## HgSnSeTe (Ima2), at 1.5 GPa
GGA-PBE results
longest distance from Se to its first shell of neighbours: 2.978 Å
change in volume: -7.273 %

## TaNbCN (P-6m2)
GGA-PBEsol results
lattice constant a: 2.977 Å
lattice constant c: 11.41 Å
density: 11.37 g/cm³
mean distance to the nearest neighbour: 2.214 Å
shortest distance from Nb to its first shell of neighbours: 2.213 Å
longest distance from Nb to its first shell of neighbours: 2.259 Å

## Ti2NBr (Pmm2), +1.5% biaxial strain in the (001) plane, other dimensions held
GGA-PBE results
density of states within about 0.2 eV of the Fermi level: 0.598 states/eV per atom
mean Fermi velocity: 2.136 10⁵ m/s
energy relative to the unstrained cell: 5.902 meV/atom
mean in-plane stress, positive in tension: 4.405 GPa

## Ni2PAs (C2/m), +1.6% biaxial strain in the (100) plane
GGA-PBEsol results
volume: 13.2 Å³/atom